| Formula | Space group | System | Theory | Remark | Result |
|---|---|---|---|---|---|
| Sc5CN4 | I4/m | (110) surface, 10.1 Å film | r²SCAN | - | mean distance to the nearest neighbour 2.136 Å; distance between the film's outermost nuclei 9.045 Å; shortest distance between two atoms 2.043 Å |
| monoclinic PdPt3P2Te6 | C2/m | - | HSE06 | - | calculated band gap 0.0 eV |
| Cs2SrZn2S4 | C2/m | (010) surface, 6.1 Å film | HSE06 | - | electron affinity 2.3 eV |
| Ti3TaIn2 | P4/mmm | - | PET-OMat-S (machine-learned potential) | without LO-TO splitting | top optical phonon 241 cm-1 |